First-principles data

| formula | space group | system | functional | remark | result |
|---|---|---|---|---|---|
| Mg$_{3}$Cd$_{2}$ZnSe$_{6}$ | P3m1 | - | DFT-r2SCAN | - | density ρ 4.363 g/cc; avg. NN distance r$_{NN}$ 2.564 Å; lattice parameter a 4.218 Å; length of lattice vector c 20.67 Å; mean distance d$_{avg}$ of the 4 nearest atoms from the Se site 2.584 Å |
| Zn$_{3}$SSe$_{2}$ | I-4m2 | +2.4% (001) biaxial strain, out-of-plane dimension fixed | GW (G0W0 from r2SCAN) | - | calculated energy band gap 2.58 eV |
| Ga4Te3Se3 | P1 | - | DFT-PBEsol | doubtful | mean high-frequency relative permittivity 9.852; isotropically averaged refractive index n(λ → ∞) 3.139 |
| YTi$_{2}$TaO$_{8}$ | I-4m2 | - | MACE-MPA-0 (machine-learned potential) | without LO-TO splitting | ω$_{max}$(Γ) 876 cm^-1 |
| Ti2NiAu | P4mm | +2.4% biaxial strain in the (100) plane | DFT-r2SCAN | without LO-TO splitting | ω$_{max}$(Γ) 289 cm^-1 |
| IrPtGeSi | Pmc2$_{1}$ | - | DFT-r2SCAN | - | electron-phonon resistivity at 300 K 23.7 μΩ-cm |
| Be2CuScTe4 | I-42m | - | PET-OMat-S (machine-learned potential) | - | wavenumber of the lowest-lying optical phonon at the Brillouin zone centre (negative if imaginary) 63.57 cm^-1 |
| Ca3Zn2Ga | P4/mmm | +1% biaxial strain in the (100) plane, other dimensions held | DFT-HSE06 | without LO-TO splitting | ω$_{max}$(Γ) 178 cm^-1 |